DFT results

## gallium(III) antimonide-I, +2% biaxial strain in the (001) plane, other dimensions held
LDA results
strain energy: 8.115 meV atom⁻¹
⟨σ∥⟩ (tension positive): 2.231 GPa